Simulation summary

## Ce3ZrO8 [No. 15], biaxially strained by +3.6% in the (010) plane
DFT-PBEsol results
computed E_gap: 1.75 eV

## K2Na2OI2 [No. 139], shear strain of +5.4% between the [100] and [001] directions
hybrid DFT (HSE06) results
computed E_gap: 2.67 eV

## cubic perovskite KBiO3, at 2 GPa
LAK results
computed E_gap: 0.00 eV
lab value: KBiO3 (phase not stated) at ambient pressure: band gap = 2.04 eV

## half-Heusler HfPtSn
DFT-PBE results
computed E_gap: 0.89 eV